First-principles data

amorphous phase of La$_{2}$Si$_{2}$O$_{7}$, reaction Si-O + NH3 → Si-NH2 + H-O of one molecule with one Si-O bond, arithmetic mean across 2 typical bonds | PBE0-D3(BJ) on r²SCAN+rVV10 geometries (remark: the same calculation in r2SCAN+rVV10 missed its lab check on reaction energies; a learned potential made the glass; the search is unsure in glasses with a metal; at some sites the attacked bond doesn't fully break; at some sites it includes a lasting rearrangement of the glass) | reaction energy (from the free gas and the empty glass, negative if favourable): 1.07 eV
cubic gallium arsenide, arsenic–oxygen defect pair (As$_\text{Ga}$–O$_\text{As}$), charge 0, spin 1/2, about C3v symmetry, nucleus: As with 4 Ga at 2.45 to 2.48 Å, 8.31 Å from the atom with the most spin, mean of 6 alike | DD-PBE0 on HSE06 geometries (remark: this charge is never the stable one; the cell is far too small for this state; the sign means little, as η is near 1) | quadrupole coupling eQVzz/h of ⁷⁵As: 9.96 MHz
3R-molybdenum disulfide in #160, germanium incorporated on the sulfur sublattice, site 3a, first coordination shell 3 × Mo, average site–Mo distance 2.40 Å | hybrid DFT (HSE06) (remark: not converged with the cell's size) | transition level above valence band (0/-1): 0.11 eV
α-cristobalite SiO$_{2}$(101) slab bearing 4.9 single silanols (≡Si-OH) per square nanometer of surface, band of the O-H stretch of weakly hydrogen-bonded OH bonded to Si (the lower in wavenumber of 2 such; one mode per cell) at the reacting site before the step Ga-O-H* + HfCl4 → Ga-O-HfCl3* + HCl (earlier: GaMe3 binds at O-H and loses Me as CH4, then H2O replaces the grafted group's Me with OH, releasing CH4 (twice)), 1.6 nm² per periodic cell | DFT-PBEsol (remark: another conformer than in r2SCAN+rVV10) | mean length of the stretching bonds: 0.984 Å
gas-phase conversion of B(CH$_{3}$)$_{3}$ to B(CH$_{3}$)$_{2}$(SCH$_{3}$) via protonolysis by CH$_{3}$SH with release of CH$_{4}$ | transition-state theory with Eckart tunneling on CCSD(T)//ωB97X-D3(BJ) (remark: the same calculation in ωB97M-V missed its lab check on rates) | log10 of the rate constant in cm³ molecule⁻¹ s⁻¹ (100 °C, high-pressure limit): -27.4 | log10 of the rate constant in cm³ molecule⁻¹ s⁻¹ (200 °C, high-pressure limit): -24.7 | log10 of the rate constant in cm³ molecule⁻¹ s⁻¹ (300 °C, high-pressure limit): -22.9 | log10 of the rate constant in cm³ molecule⁻¹ s⁻¹ (400 °C, high-pressure limit): -21.6
initially unpassivated 4H-SiC(11$\bar{2}$0) with 14.9 nm⁻² adsorbed F, removal of one surface atom as SiF4(g), 1.07 nm² slab cell | r²SCAN+rVV10 (remark: not checked against measurements; a rebuilt layer, which a real surface needn't reach; an upper bound) | removal energy (at the easiest site found, with any ligands taken from the surface): 2.00 eV
reaction SiHOCH(CH$_{3}$)$_{2}$* → CH$_{3}$CH(CH$_{3}$)O* + SiH* on Si/Ti-terminated C54-TiSi$_{2}$(131) (axes a < b < c) | harmonic transition-state theory on r²SCAN+rVV10//rev-vdW-DF2 (remark: the same calculation in rev-vdW-DF2 missed its lab check on barriers) | log10 of the forward rate constant in s⁻¹ (200 °C): 11.4 | log10 of the forward rate constant in s⁻¹ (300 °C): 11.6 | log10 of the forward rate constant in s⁻¹ (400 °C): 11.8 | log10 of the backward rate constant in s⁻¹ (300 °C, per site at unit coverages): 8.6
monoclinic (P21/c) Hf0.5Zr0.5O2 with Sr on 3.12% of the cation sites and W on 3.12% of the cation sites, stress-free, one quasi-random Hf15Zr15SrWO64 cell | HSE06 on r²SCAN+rVV10 geometries (remark: not checked against measurements) | computed band gap (counting any defect levels): 3.75 eV
tetragonal germanium dioxide, manganese incorporated on the germanium sublattice, net spin moment: 3 μB for charge 0, 4 μB for charge -1 | DFT (r2SCAN) (remark: a lower electronic state was found; such values missed their lab check) | relaxation energy (charge 0, from the geometry of charge -1): 1.01 eV | Huang Rhys factor (charge 0, from the geometry of charge -1): 14 | effective phonon energy (charge 0, along the 0/-1 configuration coordinate): 66 meV | relaxation energy (charge -1, from the geometry of charge 0): 1.02 eV | Huang Rhys factor (charge -1, from the geometry of charge 0): 14 | effective phonon energy (charge -1, along the 0/-1 configuration coordinate): 66 meV
reaction Ni(iPr-dad)2* → Ni(iPr-dad)* + iPr-dad* on Ni/Si-terminated NiSi(111) precovered with 0.6 iPr-dad per nm², 1.54 nm² cell, iPr-dad: 1,4-diisopropyl-1,4-diazabutadiene | RPBE//rev-vdW-DF2 (remark: the layer rearranges into a higher form than its reference, and a lower one may exist; DFT didn't follow the whole path; the reactant is unbound in this method, so this means little) | activation barrier from the adsorbed reactant: 0.70 eV
zincblende indium phosphide, phosphorus–vacancy defect pair (P$_\text{In}$–V$_\text{In}$), charge -1, Cs symmetry, local vibrational mode: the 9th highest of 10 found about its light atoms, mostly of atoms other than the defect's P, in a phonon gap | DFT (r2SCAN) (remark: its lab check passed, but had no case like this; further local modes may be missing) | harmonic wavenumber: 220 cm-1
m-hafnium oxide, barium–zirconium defect pair (Ba$_\text{Hf}$–Zr$_\text{Hf}$), q = -2 | DFT (r2SCAN) (remark: such values missed their lab check) | initial-state O 1s binding-energy shift from the perfect crystal (one atom 0.9 Å from the defect's centre): -0.94 eV | initial-state O 1s binding-energy shift from the perfect crystal (one atom 2.4 Å from the defect's centre): -0.90 eV | initial-state O 1s binding-energy shift from the perfect crystal (one atom 2.5 Å from the defect's centre): -0.40 eV | initial-state O 1s binding-energy shift from the perfect crystal (one atom 2.6 Å from the defect's centre): -0.85 eV | initial-state O 1s binding-energy shift from the perfect crystal (one atom 2.8 Å from the defect's centre): -0.29 eV | initial-state O 1s binding-energy shift from the perfect crystal (one atom 3.1 Å from the defect's centre, the lower in value of 2 sorts there): -0.47 eV
amorphous In-Ga-O with In:Ga = 1:5, H atom (neighbours Ga at 1.82 Å (which has 4 O), Ga at 1.84 Å (2 O); nearest O at 2.50 and 2.68 Å) at an O vacancy holding one H (charge -1; as H on metal; the missing O was bonded to 3 Ga; nearest metals Ga at 1.9 Å, Ga at 2.1 Å, Ga at 2.2 Å, Ga at 3.2 Å and Ga at 3.3 Å) | HSE06 on r²SCAN geometries (remark: such values missed their lab check, which had only other elements; a learned potential made the glass; metals trap two of the electrons, and in HSE06 such forms are almost never as stable as charge +1) | quadrupole coupling C_Q of ²H: 0.045 MHz | field-gradient asymmetry η: 0.44
fluorinated monoclinic HfO2(-111), with 18.3 F per nm², reaction Hf(PEt3)* + 4 F* → Hf vacancy + HfF4(PEt3)(g) at a top Hf atom (originally bonded to 6 F; already out on the surface, 6.3 Å from its lattice site), in a rebuilt form of the surface, 1.31 nm² cell | RPBE//r²SCAN+rVV10 (remark: not checked against measurements; the surface has many rebuilt forms, and lower ones may exist; the surface is metastable, as it has a lower form) | desorption energy of the etch product: 0.65 eV
atomic S on the FM Co(0001) surface, S coverage 2.1 atoms/nm², lowest-energy site | rev-vdW-DF2 | largest displacement of a host atom: 0.06 Å | strain energy of the host lattice: 0.05 eV
gas-phase formation of RuCl3I and AlClI2 from RuCl4 and AlI3 via ligand exchange | ωB97X-D3(BJ) (remark: a ground state's spin is unsure) | Ru-Cl distance (reacting bond in the first reactant): 2.16 Å | Ru-Cl Mayer bond order (reacting bond in the first reactant): 1.10 | Hirshfeld charge on the Ru in the first reactant: 0.51 e